Simulation summary

Q: What does MS-B86bl give for neutral Nb on the Si site in Nb4C2SiSn (No. 187) (32-atom cell, from the pure elements) (remark: doubtful: it includes the strain energy of another functional's geometry)?
A: The formation energy is 2.72 eV.

Task: estimate the DFT-PBEsol result for a neutral missing Ca atom in Ca2BiO4 (No. 227) (56-atom cell, from the pure elements).
Answer: formation energy 6.64 eV